Computed values

Calculations on AuSn₂Zr (P4/mmm) with PET-MAD-S 1.6 (machine-learned potential) yield an elastic constant C44 of 46.49 GPa and a Poisson's ratio (Hill average) of 0.323.